Within LDA, CaAuZn3 (Cmcm, orthorhombic) is found to have a mean density of states in a window of roughly ±0.2 eV centred on E_F of 0.424 states/eV per atom.

Within mBEEF, the neutral Mo vacancy in VWMoRu (F-43m, cubic) (supercell of 32 atoms) is found to have a mean density of states in a window of roughly ±0.4 eV centred on E_F of 0.985 states/eV per atom.

Within r2SCAN, the (110) surface of La5YAg4 (P4/mmm) (10.6 Å film) is found to have a surface energy γ of 0.83 J/m².

an Ir2Rh(0001) slab (P-3m1, trigonal) (thickness t = 13.2 Å) was studied in LDA, where its WF equals 5.86 eV.

a Cu2PSe4(101) slab (I-42m, tetragonal) (thickness t = 4.8 Å) was studied in SevenNet-l3i5 (machine-learned potential), where its surface energy γ equals 0.08 J/m².

Within rVV10, an Ir substitutional on Sn (site 1 of 2) in tin disulfide (SnS2) (R-3m, rhombohedral) (1 of 12 replaced) is found to have a net spin magnetic moment per cell of 0.994 μB and a largest on-site spin moment of 0.256 μB.

A S substitutional on O (site 2 of 3) in SrHfV2O8 (C2/m, monoclinic) (1 of 32 replaced) was studied in HSE06, where its unit cell dimension a equals 8.967 Å, its lattice constant b equals 5.705 Å, its unit cell dimension c equals 7.385 Å, its mean dopant–nearest-neighbour distance equals 2.112 Å and its relative change in volume per atom equals 1.417 %.

Within PBEsol, LaB2C6 (P6/mmm) is found to have a V/N of 11.9 Å3/atom.

Within PET-OMat-S (machine-learned potential), V5MoMn4 (P4/mmm, tetragonal) is found to have a bulk modulus B_0 of 217 GPa.

TaMn3Ni12 (P4/mmm, tetragonal) was studied in MACE-MPA-0 (machine-learned potential), where its bulk modulus B_0 equals 201 GPa.

Neutral antisite Ag on the Cr sublattice in Cr4AgZnS8 (I-4m2, tetragonal) (28-site supercell, all Δμ = 0 relative to the elemental phases) was studied in vdW-DF-C09 (remark: doubtful: it includes the strain energy of another functional's geometry), where its defect formation energy equals 2.78 eV.

An atomically thin sheet of Hf3S3Se2Te (Cm, monoclinic) (1-layer slab) was studied in r²SCAN+D3(BJ), where its electron affinity (EA) equals 4.87 eV.

La2PdCu (Amm2, orthorhombic) was studied in r2SCAN, where its mean density of states in a window of roughly ±0.2 eV centred on E_F equals 0.938 states/eV per atom and its mean Fermi velocity ⟨v_F⟩ equals 3.531 10⁵ m/s.

Within PET-OMAD-S (machine-learned potential), the neutral Sn self-interstitial in PdSnTe4 (P2/m, monoclinic) (24-site supercell, all Δμ = 0 relative to the elemental phases) is found to have a defect formation energy of 1.00 eV.

a HfZrBi(110) slab (I4mm, tetragonal) (thickness t = 5.3 Å) was studied in HSE06, where its calculated VBM–CBM gap equals 0.00 eV.

Within r2SCAN, a Ge3C(11-20) slab (R-3m, rhombohedral) (thickness t = 9.1 Å) is found to have a mean density of states in a window of roughly ±0.2 eV centred on E_F of 0.312 states/eV per atom.